First-principles data

GGA-PBEsol predicts that Ag1 Ge2 Te3 [No. 15] ((010) in-plane biaxial strain of -1%) has a volume of 24 A^3/atom. r²SCAN predicts that Ge4 S2 Se1 Sn4 Te5 [No. 10] has a volume of 27 A^3/atom.